DFT results

[r²SCAN+rVV10] MgPbSe2 (11-20) (R3m), 12.0 Å thick layer: IP = 4.95 eV
[DFT-LDA] SrO2 (Cmcm), (100) surface, 10.3 Å film: IP = 3.91 eV
[r²SCAN] HfVO4 (0 1 0) (P2/c), 10.2 Å thick layer: IP = 5.65 eV
[DFT-LDA] ordered Cd0.5Zn0.5Te (0 1 0) (Pmc21), 7.7 Å thick layer: IP = 5.48 eV
[WC] SrSn2Se3 (10-10) (P-3m1), 3.7 Å thick layer: IP = 4.64 eV
[r²SCAN+rVV10] CdCo2F6 (10-10) (P-31m), 9.0 Å thick layer: IP = 5.73 eV
[HSE] YTiF6 (0 0 1) (Fm-3m), 12.4 Å thick layer: IP = 5.71 eV
[HISS] MgCdZnSe3 (0 1 0) (Imm2), 6.2 Å thick layer: IP = 6.53 eV
[r²SCAN+SOC] Na3ErCl6 (0 1 0) (P21/c), 3.6 Å thick layer: IP = 6.85 eV
[HSE03] Pb2HgO2Cl2 (1 1 0) (C2/m), 11.0 Å thick layer: IP = 6.67 eV
[GGA-PBEsol] AcFBrI, sheet (remark: doubtful): IP = 6.65 eV
[N12-SX] MgAl2GeN4 (1 0 0) (I-42m), 11.3 Å thick layer: IP = 6.54 eV
[HSE] Mg2STe (R3m), (11-20) surface, 12.8 Å film: IP = 6.06 eV
[r²SCAN] Ga5NP4 (1 0 0) (Imm2), 7.4 Å thick layer: IP = 5.72 eV
[r²SCAN] In2TeMoO8 (Cmmm), (010) surface, 10.4 Å film: IP = 5.46 eV
[HSE] NaLi2LaP2 (P-3m1), (11-20) surface, 4.3 Å film: IP = 4.03 eV
[HSEsol] Cd2HgS2Se (Imm2), (010) surface, 4.2 Å film: IP = 6.13 eV
[DFT-LDA] Li2TlCl3 (0 1 0) (Immm), 10.2 Å thick layer: IP = 6.92 eV
[HSE] ordered InAs0.8Sb0.2 (1 0 0) (Imm2), 8.7 Å thick layer: IP = 5.22 eV
[HSE12s] CaYCuTe3 (0 1 0) (P21/m), 8.4 Å thick layer: IP = 5.39 eV
[DFT-LDA] In2S3, sheet: IP = 6.87 eV
[GGA-PBEsol] Ti3AsSe3 (0001) (P63/m), 7.0 Å thick layer: IP = 4.49 eV
[r²SCAN] Ba2MgO3 (C2/c), (001) surface, 6.2 Å film: IP = 4.24 eV
[HISS] ordered Mg0.5Cd0.5S0.5Se0.5 (0 1 0) (Pmc21), 7.2 Å thick layer: IP = 7.06 eV
[r²SCAN] Cs2PbF2Cl2 (I4/mmm), (100) surface, 9.7 Å film: IP = 5.56 eV
[HSE] KAuO2 (Cmcm), (100) surface, 8.7 Å film: IP = 4.66 eV
[r²SCAN] MgAuBiTe3 (1 1 0) (P21/m), 7.8 Å thick layer: IP = 5.23 eV
[HSE] gamma-tellurium dioxide (1 0 0), 8.6 Å thick layer: IP = 7.41 eV
[r²SCAN+rVV10] PbCdBr2I2 (C2/m), sheet, 2 layers: IP = 6.72 eV
[HSE] ordered In0.6Ga0.4As0.2Sb0.8 (0 1 0) (Cm), 4.4 Å thick layer: IP = 5.25 eV
[HSE12s] NaCNS (0 1 0) (Pnma), 10.0 Å thick layer: IP = 6.58 eV
[r²SCAN] cubic calcium hexafluorozirconate (0 0 1), 12.8 Å thick layer: IP = 9.85 eV